Crystal	Space group	Case	Theory	Remark	Result
Pt	Fm3̄m, cubic	suspended (111)-oriented film, 1.81 nm in thickness,, 8-monolayer film, J ∥ [12̄1], 300 K	r²SCAN on rescaled PBEsol geometries	not checked against measurements	ballistic conductance per unit width G/W 40.5 G₀/nm; specific ballistic conductance Gb/A 1.72 ×10¹⁵ S/m²; ballistic conductance per unit area relative to bulk 0.837; bulk-normalized conductivity (CRTA, same τ as bulk) 0.720
Rh	Fm3̄m, cubic	suspended (110)-oriented film, 1.21 nm in thickness,, slab of 9 atomic layers, ordered O adlayer (9.8 atoms/nm²) on the top surface, 300 K, transport along [001]	PBEsol on rescaled r²SCAN geometries	not checked against measurements; functionals differ widely on its moments	ballistic conductance per unit width G/W 19.3 G₀/nm; specific ballistic conductance Gb/A 1.24 ×10¹⁵ S/m²; ballistic conductance per unit area relative to bulk 0.520; bulk-normalized conductivity (CRTA, same τ as bulk) 0.240; fraction of the adsorbate-free film's ballistic conductance along the same lattice direction 0.769